First-principles data

Nb3Si [#82] | r²SCAN | unit-cell parameter a 10.292 Å | lattice parameter c 5.147 Å
Pca2₁ Hf0.5Zr0.5O2 with an uncompensated oxygen-vacancy concentration of 6.25% of the O sublattice, zero pressure, one Hf16Zr16O60 SQS | HSE06 (remark: not checked against measurements) | a lattice parameter 5.248 Å | cell length b 5.048 Å | lattice constant c 5.037 Å
polar orthorhombic (Pca21) Hf0.5Zr0.5O2 with N on 1.56% of the anion sites and F on 1.56% of the anion sites, stress-free, one quasi-random Hf16Zr16O62NF cell | HSE06 (remark: not checked against measurements) | a lattice parameter 5.257 Å | cell length b 5.050 Å | lattice constant c 5.080 Å
zincblende Ga0.75Sc0.25N with 4.17% In cation substitution, zero pressure, one Ga34Sc12In2N48 SQS | r²SCAN (remark: not checked against measurements) | a lattice parameter 4.613 Å
rock salt Ga0.75Sc0.25N with compensating vacancies on 2.08% of the cation sites and compensating vacancies on 2.08% of the N sites, stress-free, one quasi-random Ga35Sc12N47 cell | r²SCAN | a lattice parameter 4.307 Å
Sm-doped polar orthorhombic HfO2 (Pca2₁) with Sm on 18.8% of cation sites and charge-compensating vacancies on 4.69% of O sites, zero pressure, one Hf26Sm6O61 SQS | LDA (remark: not checked against measurements; the polar phase is strongly distorted) | a lattice parameter 5.180 Å | cell length b 5.076 Å | lattice constant c 5.095 Å
wurtzite-type Al0.67Sc0.33N substituted with beryllium on 18.8% of the cation sites and compensating nitrogen vacancies on 6.25% of the nitrogen sites, zero pressure, one Al23Sc16Be9N45 SQS | LDA (remark: not checked against measurements) | a lattice parameter 3.286 Å | lattice constant c 4.660 Å
wurtzite GaN alloyed with Be at 8.33% of the metal sites and O at 8.33% of the non-metal sites, zero pressure, one Ga44Be4N44O4 SQS | r2SCAN+rVV10 (remark: not checked against measurements) | a lattice parameter 3.152 Å | lattice constant c 5.121 Å
polar orthorhombic (Pca21) ZrO2 with Si on 6.25% of the cation sites, (001) film at -3% biaxial strain, one quasi-random Zr30Si2O64 cell | r2SCAN+rVV10 (remark: not checked against measurements) | a lattice parameter 5.147 Å | cell length b 4.897 Å | lattice constant c 5.167 Å
rock salt ZnO with Cd on 4.17% of the cation sites, stress-free, one quasi-random Zn46Cd2O48 cell | LDA (remark: not checked against measurements) | a lattice parameter 4.233 Å
zinc blende AlN with Zn on 18.8% of the cation sites and compensating vacancies on 6.25% of the N sites, stress-free, one quasi-random Al39Zn9N45 cell | r2SCAN+rVV10 (remark: not checked against measurements) | a lattice parameter 4.429 Å
MoSi2 [#139], C11b phase, constant hydrostatic P = 4 GPa | RPBE | unit-cell parameter a 3.207 Å | lattice parameter c 7.855 Å [experimental value: MoSi2 (C11b, I4/mmm) at ambient pressure: a = 3.2, c = 7.86 Å]
wurtzite Al0.75Sc0.25N alloyed with Zn at 8.33% of the metal sites and O at 8.33% of the non-metal sites, zero pressure, one Al32Sc12Zn4N44O4 SQS | GGA-PBEsol (remark: not checked against measurements) | a lattice parameter 3.232 Å | lattice constant c 5.011 Å
wz-Al0.75Sc0.25N with Ti and compensating vacancies on 18.8% and 6.25% of the cation lattice sites, respectively, zero pressure, one Al24Sc12Ti9N48 SQS | r2SCAN+rVV10 (remark: not checked against measurements) | a lattice parameter 3.327 Å | lattice constant c 4.713 Å
layered hexagonal (held flat) AlN with Sc on 29.2% of the cation sites, stress-free, one quasi-random Al34Sc14N48 cell | GGA-PBEsol | a lattice parameter 3.416 Å | lattice constant c 4.259 Å
AlN (wurtzite), Mg content 12.5% and Sn content 12.5% of cation sites, zero pressure, one Al36Mg6Sn6N48 SQS | r²SCAN (remark: not checked against measurements) | a lattice parameter 3.189 Å | lattice constant c 5.094 Å
Sc-doped polar orthorhombic HfO2 (Pca2₁) with Sc on 6.25% of cation sites and charge-compensating vacancies on 1.56% of O sites, (111) film, equibiaxial strain +3%, one SQS realization, cell contents Hf30Sc2O63 | r²SCAN (remark: not checked against measurements) | a lattice parameter 5.315 Å | cell length b 5.094 Å | lattice constant c 5.116 Å
rutile SnO2, stress-free, space group P42/mnm, the ideal rutile cell's axes a ≤ b | GGA-PBEsol | unit cell parameter a 4.769 Å | unit-cell dimension b 4.769 Å | lattice parameter c 3.211 Å | formula unit volume Vfu 36.52 Å³
NiLuB4 [#55], with b the longest axis and c the shortest | r²SCAN | unit-cell parameter a 5.837 Å | unit cell dimension b 11.321 Å | lattice parameter c 3.337 Å
anatase TiO2:Al,H (2 Al replacing Ti, 2 interstitial H, 8-formula-unit cell), lowest-energy configuration found, zero stress, space group P21, axes of the ideal anatase cell with a ≤ b | r2SCAN+rVV10 (remark: not checked against measurements) | unit cell parameter a 3.719 Å | unit-cell dimension b 3.719 Å | lattice parameter c 9.572 Å | formula unit volume Vfu 33.10 Å³ | maximum absolute deviation of the lattice angles α, β, γ from 90° 0.3 deg
rutile-type TiO2–HfO2 superlattice with (100) interfaces, layers alternately 2 and 2 cation planes thick, stress-free, space group Pc, axes in the ideal rutile setting | GGA-PBEsol (remark: not checked against measurements) | unit cell parameter a 4.704 Å | unit-cell dimension b 4.700 Å | lattice parameter c 3.124 Å | formula unit volume Vfu 34.54 Å³ | maximum absolute deviation of the lattice angles α, β, γ from 90° 0.2 deg
polar orthorhombic (Pca21) Hf0.5Zr0.5O2 with Al on 12.5% of the cation sites, Ti on 6.25% of the cation sites and compensating vacancies on 3.12% of the O sites, stress-free, one quasi-random Hf13Zr13Al4Ti2O62 cell | LDA (remark: not checked against measurements; a more distorted form of the stress-free polar phase is lower) | a lattice parameter 5.172 Å | cell length b 4.935 Å | lattice constant c 5.003 Å
rock salt GaN with Lu on 8.33% of the cation sites, stress-free, one quasi-random Ga44Lu4N48 cell | GGA-PBEsol (remark: not checked against measurements) | a lattice parameter 4.273 Å
Zr-substituted perovskite CaTiO3 (5 Zr on Ti sites per 8 formula units), one SQS supercell relaxed to zero stress, P1 symmetry, pseudocubic a ≤ b ≤ c | LDA (remark: not checked against measurements) | unit cell parameter a 3.885 Å | unit-cell dimension b 3.887 Å | lattice parameter c 3.899 Å | formula unit volume Vfu 58.83 Å³ | average inter-octahedral bond angle at the shared anions 146.8 deg | maximum absolute deviation of the lattice angles α, β, γ from 90° 2.0 deg